Computed values

formula  symmetry  system  method  remark  result
KRb3Br4  Pm-3m, #221  -  r²SCAN+rVV10 shifted to the HSE06 gap  -  direct-transition absorption onset at α = 10 × 10⁴ cm⁻¹ 6.32 eV; optical absorption coefficient for vertical transitions at a wavelength of 589 nm 0.00 per μm; ideal solar cell efficiency for a 0.5 μm thick absorber with direct absorption only 0.0 %
Er(IO3)3·2H2O  P-1  -  r²SCAN+rVV10  -  ratio of bulk to shear moduli (K/G) 1.85; longitudinal sound velocity vL 3.69 km s⁻¹; transverse speed of sound 2.07 km s⁻¹; average acoustic velocity 2.30 km s⁻¹; θD 298 K; κ_min 0.82 W/m-K
NbMnRuIr  F-43m  -  r2SCAN meta-GGA  -  magnetization 0.95 T; spin polarization at the Fermi level -24 %
Ga3Au2Ca2  C2/m, #12  -  r2SCAN meta-GGA  -  mean atomic volume 20.5 Å³/atom
Ti3GeC  Pnma, #62  -  r2SCAN meta-GGA  -  real part ε1 of the complex permittivity for 633 nm light 6.2; optical dielectric constant (imaginary part, 633 nm) 18
Ag3CuHf2  P4mm, #99  -  r2SCAN meta-GGA  -  mean Bader basin volume V_Bader of Hf 15.1 Å³; mean Bader basin volume V_Bader of Cu 16.1 Å³; mean Bader basin volume V_Bader of Ag 19.7 Å³
Sc7CBr12  R3, #146  -  r²SCAN+rVV10  -  electron effective mass 10.00 mₑ
CuPt2Si4  Cc, #9  -  r2SCAN meta-GGA  -  E_form -0.31 eV atom⁻¹
Ca2GeTe4  Pnma, #62  -  r²SCAN+rVV10 shifted to the HSE06 gap  -  calculated energy difference ΔE (absorption onset minus band gap) 0.52 eV; direct-transition absorption onset at α = 10 × 10⁴ cm⁻¹ 2.42 eV; optical absorption coefficient for vertical transitions at a wavelength of 589 nm 2.8 per μm; ideal solar cell efficiency for a 0.5 μm thick absorber with direct absorption only 16.4 %
Al3AgTi2  R-3m, #166  -  r2SCAN meta-GGA  -  per-atom electron population of the occupied Ti(3d) states 2.9; occupied Ti 3d band centre relative to EF -1.32 eV; per-atom electron population of the occupied Ag(4d) states 9.7; occupied Ag 4d band centre relative to EF -6.37 eV; per-atom electron population of the occupied Al(3p) states 2.6; occupied Al 3p band centre relative to EF -3.59 eV
Sn2Pt5La  Immm, #71  -  r2SCAN meta-GGA  -  intraband plasma frequency 3.57 eV; square root of the mean-square Fermi velocity 4.10 ×10⁵ m/s; ρλ 17.8 ×10⁻¹⁶ Ω m²; ωp,min 3.51 eV; maximum plasma frequency 3.60 eV; ρλ along the most favorable axis 16.3 ×10⁻¹⁶ Ω m²
BiCaTeO6  P-31c, #163  -  HSE06 hybrid DFT  -  calculated energy gap 0.40 eV
C8H4ClNO2  Pna21, #33  -  r²SCAN+rVV10  -  absolute value of the nuclear quadrupole coupling constant of chlorine 69.4 MHz; highest Cl NQR frequency 34.8 MHz
Au2BaF12  P-4m2, #115  -  r²SCAN+rVV10 shifted to the HSE06 gap  -  direct-transition absorption onset at α = 1 × 10⁴ cm⁻¹ 4.13 eV; calculated energy difference ΔE (absorption onset minus band gap) 0.14 eV; direct-transition absorption onset at α = 10 × 10⁴ cm⁻¹ 4.35 eV; optical absorption coefficient for vertical transitions at a wavelength of 589 nm 0.00 per μm; ideal solar cell efficiency for a 0.5 μm thick absorber with direct absorption only 0.0 %
TiTaRh2  P4/mmm  -  r2SCAN meta-GGA  -  Ti spin moment magnitude (with SOC) 0.34 Bohr magnetons
Ca3IrIn3Sn2  P-62m  119Sn Mössbauer spectrum  r2SCAN meta-GGA  -  Sn IS vs. CaSnO3 or SnO2 1.99 mm/s; ΔEQ(Sn) 1.75 mm/s; EFG tensor eigenvalue Vzz for Sn -21.1 ×10²¹ V/m²; tin electric field gradient (EFG) asymmetry parameter 0.00
ZrMo  Imma  -  r2SCAN meta-GGA  metallic, and in good metals electrons carry most of the heat  ratio of bulk to shear moduli (K/G) 2.99; longitudinal sound velocity vL 5.06 km s⁻¹; transverse speed of sound 2.43 km s⁻¹; average acoustic velocity 2.74 km s⁻¹; θD 306 K; κ_min 0.78 W/m-K
Pd2Ir3La  P6/mmm, #191  -  r2SCAN meta-GGA  -  electronic density of states N(EF) with SO coupling 0.77 per eV per atom
Fe7Ba7F34  C2/m, #12  -  r²SCAN+U shifted to the HSE06 gap  -  calculated energy difference ΔE (absorption onset minus band gap) 1.89 eV; direct-transition absorption onset at α = 10 × 10⁴ cm⁻¹ 5.49 eV; optical absorption coefficient for vertical transitions at a wavelength of 589 nm 0.00 per μm; ideal solar cell efficiency for a 0.5 μm thick absorber with direct absorption only 0.3 %
Ga2CuMg3  Ibam, #72  -  r2SCAN meta-GGA  -  width of the photon-energy range with hyperbolic dispersion 0.00 eV; average interband contribution to Im(ε) in the 800–2500 nm range 34
Ba2YCu2F11  P32  -  r2SCAN meta-GGA  -  magnetization M 0.00 μB per atom
Sb8S3  R-3m, #166  -  r²SCAN+rVV10  -  Sb 5s partial density of states at the Fermi level per eV per Sb atom 0.007; Sb 5p partial density of states at the Fermi level per eV per Sb atom 0.053; S 3p partial density of states at the Fermi level per eV per S atom 0.021
IrCuSiS4  Imma, #74  -  r2SCAN meta-GGA  -  linear pressure coefficient of Eg 3.3 meV/GPa; calculated dE_g/d ln V -0.39 eV; calculated dE_g^dir/d ln V 0.05 eV; bulk modulus 118 GPa
AcSrON  P4/mmm, #123  -  r2SCAN meta-GGA  -  electron DOS mass mde 0.49 mₑ; effective density of states in the conduction band at 300 K 8.6e+18 per cm³; energy distance from the lowest conduction band to the next 1.46 eV; mh 0.59 mₑ; density-of-states mass md* for holes 1.4 mₑ; NV (300 K) 4e+19 per cm³